Simulation summary

Compound & Space group & System & Theory & Remark & Result \\
\hline
Sr5Ti4O13 (Ruddlesden-Popper) & - & (001) film at -1% biaxial strain, space group Ccce, the ideal Ruddlesden-Popper cell's axes a ≤ b, single domain at 0 K and fixed strain & PBEsol & the same calculation in r2SCAN+rVV10 missed its lab check & cross-plane relative permittivity ε_r from the D–E chord between ±1 MV/cm 61.1; through-thickness polarization induced by a 1 MV/cm field 5.32 μC cm⁻²; energy stored per unit volume at a through-thickness field of 1 MV/cm 2.63 J/cm³ \\
polar orthorhombic (Pca21) Hf0.5Zr0.5O2 with Al on 6.25% of the cation sites and compensating vacancies on 1.56% of the O sites & - & clamped to the polar phase's (111) plane at +1% biaxial strain, in its own lowest orientation, one quasi-random Hf15Zr15Al2O63 cell & r²SCAN+rVV10 & - & ECN of Al 5.1; average bond length l_av of Al 1.914 Å; ECN of Hf 6.5; average bond length l_av of Hf 2.128 Å; ECN of Zr 6.5; average bond length l_av of Zr 2.138 Å \\
gas-phase dissociative electron attachment e⁻ + EtC≡CEt → CH3CH2CC⁻ + C2H5 & - & parent molecule: 3-hexyne & ωB97M-V//ωB97X-D3(BJ) & not checked against measurements & thermochemical threshold E_th(0 K) 2.47 eV \\
CI4 → CI3 + I (gas phase) & - & - & B2GP-PLYP-D3(BJ)//ωB97X-D3(BJ) & not checked against measurements & bond dissociation energy at 0 K 1.67 eV \\
Al2O3 layer on the (0001) surface of Al0.25Ga0.75N & - & N atom (bonded to 4 Ga at 1.95 to 1.96 Å; 6.1 Å into the Al0.25Ga0.75N from the interface at the N face (000-1) of Al0.25Ga0.75N) in a stack & r²SCAN ΔSCF on HSE06 geometries & atoms' shifts narrowly missed their lab check; one small model of the interface; the glass has partly ordered & N 1s XPS peak shift toward higher binding energy from the average position inside the Al0.25Ga0.75N 0.07 eV \\
GaN (wurtzite), Sr content 12.5% and Sn content 12.5% of cation sites & - & zero stress, one Ga36Sr6Sn6N48 special quasirandom structure (SQS), single-domain & LDA & not checked against measurements; the gap is narrow, which makes responses unsure & elastic modulus C11 263 GPa; elastic modulus C12 119 GPa; elastic modulus C13 99 GPa; elastic modulus C33 282 GPa; elastic modulus C44 68 GPa \\
thermal CoSi ALD with [Co(acac)3] as the precursor followed by SiHCl3 and then H2 as co-reactants on the mixed Co–Si termination of CoSi(100) & - & doses: 10 Pa for 2 s then 100 Pa for 10 s then 100 Pa for 10 s, with 5 s purges, acac: acetylacetonate & a mean-field microkinetic model on r²SCAN+rVV10//rev-vdW-DF2 (worse than guessing on published processes) & this model missed its lab check; the model has no sink for the precursor's carbon, so any that stays limits growth; some by-products' volatility is assumed; the slab's lower magnetic state isn't used; no growth of CoSi; that may be false, as this functional puts deposition too far uphill; not yet steady & net Co GPC at 200 °C 0.00 atoms/nm²; net Si GPC at 200 °C 0.00 atoms/nm²; net Co GPC at 300 °C 0.031 atoms/nm²; net Si GPC at 300 °C 0.031 atoms/nm² \\
intermetallic Sc2MgGa2 & P4/mbm, tetragonal & r2SCAN-relaxed structure & PBEsol + Boltzmann transport with a constant relaxation time & the same calculation in r2SCAN missed its lab check on Hall coefficients for a constant mean free path & ordinary Hall effect (OHE) coefficient in a weak a-axis magnetic field at 295 K (negative for electrons) 2.82 ×10⁻¹⁰ m³/C; initial slope dρ_H/dB of the ordinary Hall resistivity at 295 K for B ∥ c (negative if electron-like) -0.879 ×10⁻¹⁰ m³/C; directionally averaged low-field Hall coefficient R_0 at T = 295 K 1.59 ×10⁻¹⁰ m³/C \\
splitting of CHCHO* into co-products HCO* and CH* on the (111) face of iridium & - & - & r²SCAN+rVV10//rev-vdW-DF2 & not checked against measurements & ΔE_r (each adsorbed species calculated separately) -0.50 eV \\
Hf0.5Zr0.5O2, tetragonal, S.G. P42/nmc, 3.12% of cation sites occupied by Ge & - & fully relaxed, single Zr16Hf15GeO64 SQS & HSE06 & the same calculation in r2SCAN+rVV10 missed its lab check; functionals disagree widely & mean static relative permittivity at constant strain 53.9; lowest principal static κ at fixed strain 18.8; intermediate principal static dielectric constant at constant strain 69.9; maximum principal static dielectric constant, strain-clamped 72.9 \\
diamond cubic Si & Fd-3m & Tl on Si's site, net spin 1 μB at charge 0 and 0 μB at charge -1 & HSE06 & such values missed their lab check & ħω_eff, charge state q = 0, along the 0/-1 configuration coordinate 18 meV; ΔE_rel at q = -1, initial geometry q = 0 0.14 eV; Huang-Rhys parameter for charge state -1, from the relaxed geometry of charge state 0 6.6; ħω_eff, charge state q = -1, along the 0/-1 configuration coordinate 21 meV; photoluminescence linewidth at 0 K for recombination of a conduction-band electron with the defect in charge state 0 0.13 eV \\
H atom elimination upon electron attachment to isolated CH2FCH2 yielding CH2FCH⁻ as fragments held weakly together & - & parent molecule: 2-fluoroethyl radical & CCSD(T)//ωB97X-D3(BJ) & not checked against measurements & thermochemical threshold E_th(0 K) 2.54 eV \\